Task: estimate the r2SCAN meta-GGA result for interstitial Li at the threading edge (a-type) dislocation in AlN (space group P63mc) (Burgers vector 1/3⟨11-20⟩, line along [0001], glide plane (1-100), core structure: 4 ring, one defect per 10.0 Å of line).
Answer: Li nearest-neighbour distance at the dislocation core (q = +1) 1.85 Å, net atomic charge of Li at the dislocation core from Löwdin population analysis, charge state +1 0.80 e, separation between the most favourable binding site and the centre of the dislocation core in charge state +1 1.5 Å and Voronoi excess volume, before segregation, of its most favourable core site at charge +1 8.7 %